First-principles data

When a cadmium dopant on a strontium site (CdSr) in Aurivillius-phase strontium bismuth tantalum oxide (Cmc2₁) is calculated with r2SCAN meta-GGA, the Bader charge on Cd for defect charge state q = 0 is 1.37 e.
We ran r2SCAN+rVV10 on a top Cd atom (originally bonded to 7 F) carrying 2 HCOO (the surface has 2 F fewer) on CdF₂(111) (simulation cell with a 1.50 nm² cross-section parallel to the surface) (remark: a state may be metastable) and found that its Bader net atomic charge (NAC) of Cd is 1.49 e, its net Bader charge of all ligands is -1.38 e, its outward displacement of the Cd atom is 0.06 Å, its bond length from the Cd atom to its nearest bonded surface atom is 2.26 Å and its remaining back-bond count of the Cd atom to the surface is 5.